First-principles data

a bilayer of GaSe-type GaInS2 (S-In-Ga-S from the bottom) on SnS2 midway between AbC AbbA and AbC BccB stacking, sites lettered from the bottom, anions in capitals, strained to a common lattice
functional: rev-vdW-DF2
remark: not checked against measurements
energy relative to AbC AbbA stacking: 17.00 meV per unit cell
interlayer spacing between the facing atomic planes: 3.103 Å
electrostatic potential step (vacuum above minus below): 385.2 mV

a-InGaZnO (In:Ga:Zn = 2:1:3), H atom (neighbours Ga at 1.61 Å (which has 3 O), In at 2.07 Å (4 O); nearest O at 2.63 and 2.65 Å) at interstitial H (charge -1; as H on metal; nearest metals Ga at 1.6 Å, In at 2.1 Å, In at 2.9 Å, Zn at 3.4 Å and Ga at 3.7 Å)
functional: HSE06 on r2SCAN geometries
remark: such values missed their lab check, which had only other elements; a learned potential made the glass; usually not the lowest form at this charge; includes a lasting rearrangement of the glass
quadrupole coupling C_Q of ²H: 0.072 MHz
field-gradient asymmetry η: 0.24

amorphous indium-zinc oxide (1:1 In:Zn), O atom (bonded to 4 In; 2.54 Å from the defect) at an O vacancy with one H 2.0 Å away (charge -1; as H on metal; the missing O was bonded to 3 In and 1 Zn; the metals nearest to the vacant site are Zn at 1.5 Å, In at 2.0 Å, In at 2.3 Å, In at 2.8 Å and In at 3.0 Å)
functional: LAK on r2SCAN geometries
remark: such values missed their lab check; a learned potential made the glass; it may ionize in a larger cell; metals trap two of the electrons, and in HSE06 such forms are almost never as stable as charge +1; the sign means little, as η is near 1
quadrupole coupling C_Q of ¹⁷O: -2.05 MHz

a-InGaZnO4 model prepared by cooling at 270 K/ps, O atom (bonded to 3 Ga; 3.20 Å from the defect) at interstitial H (charge +1; as a hydroxyl; nearest metals Zn at 2.3 Å, Zn at 2.6 Å, In at 2.7 Å, Ga at 2.7 Å and Zn at 2.7 Å)
functional: LAK on r2SCAN geometries
remark: such values missed their lab check; a learned potential made the glass
quadrupole coupling C_Q of ¹⁷O: 3.84 MHz

ordered Hf0.5Zr0.5O2 (space group Pc), hafnium-site strontium next to hafnium-site strontium, polar orthorhombic phase, Hf and Zr in alternate (001) planes, charge -1, spin 1/2, about C1 symmetry, nucleus: O with 1 O at 2.06 Å, 1 Hf at 2.11 Å, 1 Zr at 2.11 Å and 1 Sr at 2.28 Å, with the most spin
functional: DD-PBE0 on HSE06 geometries
remark: this charge is never the stable one
isotropic ¹⁷O hyperfine coupling a: -58.3 MHz
axial ¹⁷O hyperfine coupling b (A∥ = a + 2b): -93.1 MHz
quadrupole coupling eQVzz/h of ¹⁷O: -9.20 MHz
net spin on the atom (in its Voronoi cell): 0.572 electrons

a-InGaZnO (In:Ga:Zn = 5:1:6), In atom (with a share of the trapped electrons; neighbours O at 2.08, 2.11 and 2.18 Å; nearest metal In at 2.96 Å; 1.5 Å from the defect) at an O vacancy (charge 0; the missing O was bonded to 3 In; nearest metals In at 1.5 Å, In at 2.2 Å, In at 2.6 Å, In at 3.5 Å and Zn at 3.5 Å)
functional: HSE06 ΔSCF on r2SCAN geometries
remark: not checked against measurements; a learned potential made the glass; includes a lasting rearrangement of the glass
core-level In 3d binding-energy shift (relative to its element's mean in the defect-free film): -0.22 eV

low-cristobalite SiO2(101) (single-silanol coverage: 4.9 nm⁻²), band of the O-H stretch of weakly hydrogen-bonded OH bonded to Si (the higher in wavenumber of 2 such; 2 modes per cell) at the reacting site before the step O-H* + Hf(OEt)4 → O-Hf(OEt)3* + EtOH, 1.6 nm² supercell
functional: r2SCAN+rVV10
remark: such values missed their lab check in r2SCAN+rVV10
harmonic wavenumber (intensity-weighted mean): 3773 cm-1
harmonic wavenumber with D in place of H: 2747 cm-1

product complex of the gas-phase ligand exchange Sc(Me-amd)Cp2 + SiH2Cl2 → ScCp2Cl + SiH2ClN(C(CH3)(NCH3))(CH3), singlet; Me-amd: N,N'-dimethylacetamidinate
functional: ωB97M-V//ωB97X-D3(BJ)
remark: not checked against measurements
enthalpy at 298 K relative to the separated reactants: -68.7 kJ/mol

amorphous indium-zinc oxide (5:1 In:Zn), O atom (bonded to 4 In; 3.94 Å from the defect) at interstitial H (charge +1; as a hydroxyl; nearest metals Zn at 2.3 Å, In at 2.4 Å, In at 2.4 Å, In at 2.6 Å and In at 3.7 Å)
functional: LAK on r2SCAN geometries
remark: such values missed their lab check; a learned potential made the glass
quadrupole coupling C_Q of ¹⁷O: 1.80 MHz

the reaction RhCl(CO)2* → Rh(CO)2* + Cl* on Rh(211) precovered with 10.3 B per nm², 1.07 nm² cell
functional: RPBE//rev-vdW-DF2
energy of the transition state relative to the gas-phase reactant: -2.19 eV

A-lanthanum oxide, lanthanum-site chromium, M_tot = 1 μ_B at q = +4, M_tot = 0 μ_B at q = +3
functional: HISS
remark: an unsure charge correction; the host also self-traps holes; such barriers missed their lab check, and real ones can be far lower
classical capture barrier from the configuration-coordinate curves (hole capture at charge +3): 0.02 eV
Marcus capture barrier (hole capture at charge +3): 0.02 eV

rutile SnO2 (space group P42/mnm), Mn on Sn's site, net spin 4 μB at charge +1 and 3 μB at charge 0
functional: DD-r2SCAN
transition level above valence band (+1/0): 0.93 eV
transition level below conduction band (+1/0): 3.06 eV

rhodium silicide (space group Pnma), gallium diffusing interstitially, lattice parameters b < a < c
functional: PBEsol on r2SCAN geometries
remark: not checked against measurements
migration barrier (along [010]): 0.56 eV
migration barrier (within the (100) plane): 0.96 eV
migration barrier (in all three dimensions): 1.74 eV
solution energy at the highest saddle (against bulk Ga): 3.06 eV
energy of the true interstitial above the lowest form, where it takes a host atom's site: 0.51 eV
migration barrier as a true interstitial, never resting on a host atom's site: 1.68 eV

(100) germanium with a 2×1 dimer reconstruction and every dimer atom singly H-terminated, etch step (*Ge)2(*GeH)Ge• + SF4(g) → (*Ge)2(*GeH)GeF + SF3(g) (the dangling bond taking F from SF4), 1.28 nm² supercell
functional: HSE06-D3(BJ)//r2SCAN+rVV10 with a ωB97M-V cluster correction
remark: not checked against measurements; a structure isn't fully relaxed
reaction energy (from the separated reactants to the separated products): -0.68 eV

sinoite (disilicon dinitride oxide), nitrogen-site carbon next to a nitrogen-on-oxygen antisite defect, charge -1, spin 1/2, about C1 symmetry, nucleus: N with 3 Si at 1.72 to 1.73 Å, 2.87 Å from the atom with the most spin
functional: HSE06
isotropic ¹⁴N hyperfine coupling a: 5.76 MHz
axial ¹⁴N hyperfine coupling b (A∥ = a + 2b): 1.13 MHz
quadrupole coupling eQVzz/h of ¹⁴N: -2.24 MHz
field-gradient asymmetry η: 0.07
net spin on the atom (in its Voronoi cell): 0.020 electrons
net s spin on the atom (in its PAW sphere): 0.002 electrons

amorphous indium-zinc oxide (1:3 In:Zn), O atom (neighbours Zn at 2.09 Å (which has 4 O), In at 2.17 Å (6 O), In at 2.26 Å (6 O), In at 2.27 Å (6 O), Zn at 2.34 Å (4 O)), defect-free, quenched sample 7, rearranged to a lower-energy structure, broadened by 1 eV, energy axis aligned to the experimental ZnO peak
functional: r2SCAN with half a core hole
remark: such values missed their lab check; a learned potential made the glass
onset of the O K-edge absorption (where the cross-section reaches 0.25 Mb): 531.40 eV
centroid of the O K-edge absorption (over 528 to 548 eV): 538.35 eV
peak energy of the O K-edge absorption (1st of 3 peaks): 533.1 eV
peak energy of the O K-edge absorption (2nd of 3 peaks): 537.6 eV
peak energy of the O K-edge absorption (3rd of 3 peaks): 547.2 eV